Computed values

cubic SrBa4B3N6 in Im-3m, #229, K_Ba defect, 1/8 substitution by DFT (r2SCAN) → electronic density of states near the Fermi level (within about 0.4 eV) 0.363 states/eV per atom
orthorhombic Ga2InBa5 in Fmmm, #69, Sn_Ga defect, 1/8 substitution by r2SCAN+SOC → electronic density of states near the Fermi level (within about 0.4 eV) 1.009 states/eV per atom
orthorhombic Co3IrRu2 in Amm2, #38 by BEEF-vdW → electronic density of states near the Fermi level (within about 0.4 eV) 1.375 states/eV per atom, spin polarization near EF 4.22 %, maximum local spin moment 1.219 μ_B
trigonal Ag2Au7 in P-31m, #162, Cd_Au defect (next to 6 Ag and 6 Au), 1/21 substitution by r2SCAN+SOC (remark: doubtful) → electronic density of states near the Fermi level (within about 0.4 eV) 0.290 states/eV per atom
hexagonal Ti2Si3 in P63/mmc, #194, Mn_Ti defect, 1/16 substitution by DFT (r2SCAN) → electronic density of states near the Fermi level (within about 0.4 eV) 0.492 states/eV per atom, spin polarization near EF 2.03 %, total magnetization of the cell 3.138 μ_B, maximum local spin moment 3.209 μ_B
rhombohedral ZnV2N in R-3m, #166, Va_Zn (q = 0) defect, simulation box of 28 atoms by OFR2 → electronic density of states near the Fermi level (within about 0.4 eV) 0.658 states/eV per atom
cubic Al2Sc6CO in Fm-3m, #225, Si_Al defect, 1/8 substitution by DFT (r2SCAN) → electronic density of states near the Fermi level (within about 0.4 eV) 0.478 states/eV per atom
rhombohedral Cu3RhZr4 in R-3m, #166, Va_Cu (q = 0) defect (next to 6 Cu and 8 Zr), simulation box of 32 atoms by DFT (r2SCAN) → electronic density of states near the Fermi level (within about 0.4 eV) 0.862 states/eV per atom
orthorhombic GaIn3N2As2 in Amm2, #38, Si_Ga defect, 1/4 substitution by DFT (r2SCAN) → electronic density of states near the Fermi level (within about 0.4 eV) 0.096 states/eV per atom
SrNiAl2 in R3m, Ag substituting for Ni, 25% Ag by HSEsol → electronic density of states near the Fermi level (within about 0.4 eV) 0.451 states/eV per atom
tetragonal In5MnCa in P4/mmm, #123, Va_In (q = 0) defect (11-fold site), simulation box of 28 atoms by DFT (r2SCAN) → electronic density of states near the Fermi level (within about 0.4 eV) 0.445 states/eV per atom, spin polarization near EF -0.71 %, total magnetization of the cell 0.204 μ_B, maximum local spin moment 4.002 μ_B
tetragonal AgCo2S4 in I41/amd, #141 by N12 → electronic density of states near the Fermi level (within about 0.4 eV) 0.514 states/eV per atom
tetragonal Pt2VTa5 in P-4m2, #115, Pd_Pt defect, 1/8 substitution by DFT (PBEsol) → electronic density of states near the Fermi level (within about 0.4 eV) 1.036 states/eV per atom, spin polarization near EF 4.95 %, total magnetization of the cell 2.313 μ_B, maximum local spin moment 0.486 μ_B
A15 Mo3Ge in Pm-3n, #223, Rh_Mo defect, 1/24 substitution by WC → electronic density of states near the Fermi level (within about 0.4 eV) 0.570 states/eV per atom
tetragonal Pt2BaP in I41/amd, #141, Va_Ba (q = 0) defect, simulation box of 32 atoms by DFT (r2SCAN) → electronic density of states near the Fermi level (within about 0.4 eV) 0.406 states/eV per atom
rhombohedral InAgPd2Sc4 in R-3m, #166, Sc_In (q = 0) defect, simulation box of 32 atoms by r2SCAN+SOC (remark: doubtful: the average over energy may be far from the value at the Fermi level itself, and can even change the other way) → electronic density of states near the Fermi level (within about 0.4 eV) 0.797 states/eV per atom
rhombohedral Cr2Ti2CN3 in R-3m, #166, Cr_Ti (q = 0) defect, simulation box of 32 atoms by r2SCAN+rVV10 → electronic density of states near the Fermi level (within about 0.4 eV) 0.465 states/eV per atom, spin polarization near EF 37.57 %, total magnetization of the cell 21.78 μ_B, maximum local spin moment 2.423 μ_B
monoclinic Ti2Zr3Hf3N8 in Cm, #8, Zr_Ti (q = 0) defect (site 2 of 2), simulation box of 48 atoms by DFT (PBEsol) → electronic density of states near the Fermi level (within about 0.4 eV) 0.349 states/eV per atom
monoclinic Sn2NiSr in P21/m, #11 by SOGGA11 → electronic density of states near the Fermi level (within about 0.4 eV) 0.494 states/eV per atom
monoclinic Pt4Y4Sr in C2/m, #12 by DFT (PBEsol) → electronic density of states near the Fermi level (within about 0.4 eV) 0.681 states/eV per atom
tetragonal GaPd4Ba2Sb3 in P-4m2, #115, Ga_Sb (q = 0) defect (4-fold site), simulation box of 30 atoms by hybrid DFT (HSE06) → electronic density of states near the Fermi level (within about 0.4 eV) 0.448 states/eV per atom
rhombohedral Y8As3PS3 in R-3m, #166, H_i (q = 0) defect, simulation box of 30 atoms by DFT (LDA) → electronic density of states near the Fermi level (within about 0.4 eV) 0.367 states/eV per atom
TiNb3Al8 in Cm by DFT (PBEsol) → electronic density of states near the Fermi level (within about 0.4 eV) 0.443 states/eV per atom, mixing enthalpy with respect to Cmmm TiAl2 and Cmmm NbAl2 -3.269 meV/atom
Mg2ScZn in P4mm, Cd substituting for Zn, 1 in 8 by hybrid DFT (HSE06) → electronic density of states near the Fermi level (within about 0.4 eV) 0.493 states/eV per atom
Mn2AlB2 MAB phase in Cmmm, Ga substituting for B, 1 in 10 by DFT (r2SCAN) → electronic density of states near the Fermi level (within about 0.4 eV) 0.449 states/eV per atom, spin polarization near EF -47.12 %, total magnetization of the cell 26.09 μ_B, maximum local spin moment 2.903 μ_B
monoclinic In2Ti3Se6 in C2/m, #12, Pb_Ti defect (site 2 of 2), 1/9 substitution by DFT (LDA) → electronic density of states near the Fermi level (within about 0.4 eV) 0.539 states/eV per atom
hexagonal Ta2N in P-31m, #162 by BEEF-vdW → electronic density of states near the Fermi level (within about 0.4 eV) 0.387 states/eV per atom
Mn5O8 in R-3m, N substituting for O (3-fold site), 1 in 16 by DFT (PBEsol) → electronic density of states near the Fermi level (within about 0.4 eV) 0.397 states/eV per atom, spin polarization near EF -36.25 %, total magnetization of the cell 31.52 μ_B, maximum local spin moment 3.644 μ_B
BaScIrO6 in P312 by AM05 → electronic density of states near the Fermi level (within about 0.4 eV) 0.544 states/eV per atom, spin polarization near EF 38.90 %, maximum local spin moment 0.982 μ_B
rhombohedral Al2Zr2Si2C5 in R-3m, #166, Ga_Al defect, x_Ga = 25% by DFT (LDA) → electronic density of states near the Fermi level (within about 0.4 eV) 0.131 states/eV per atom
tetragonal Al7MgSr2 in P-4m2, #115, Si_Al defect (site 3 of 5), 1/28 substitution by r2SCAN+rVV10 → electronic density of states near the Fermi level (within about 0.4 eV) 0.242 states/eV per atom
G-phase Al16Ni7Ti6, Va_Ni (q = 0) defect (site 1 of 2), simulation box of 29 atoms by AM05 → electronic density of states near the Fermi level (within about 0.4 eV) 0.498 states/eV per atom